First-principles data

formula	case	method	largest C–Mo–N bond angle [degrees]
gaseous Mo(CO)5(NMe3)⁺	doublet, cation of: pentacarbonyl(trimethylamine)molybdenum	ωB97X-D3(BJ)	177